Simulation summary

low-density amorphous structure of InGaZnO4 at 5.24 grams per cubic centimetre, O atom (bonded to 3 In; 3.24 Å from the defect) at interstitial H (charge -1; as a hydroxyl; nearest metals Ga at 2.5 Å, Zn at 2.5 Å, In at 2.7 Å, Zn at 3.0 Å and In at 3.1 Å) by r2SCAN (remark: not checked against measurements; a learned potential made the glass; it may ionize in a larger cell; metals trap two of the electrons, and in HSE06 such forms are almost never as stable as charge +1; includes a lasting rearrangement of the glass; without the cell's charged background, about 0.2 eV higher per unit of positive charge; with the core hole its sign may differ) -> initial-state O 1s binding-energy shift (relative to its element's mean in the defect-free film) -0.44 eV, initial-state O 1s binding-energy shift (relative to the same atom without the defect) -0.05 eV